Calculated properties

Q: What does DFT-r2SCAN give for neutral interstitial B (B_i) in half-Heusler lanthanum platinum bismuthide (24-atom cell, from the pure elements)?
A: The energy of formation is 3.43 eV.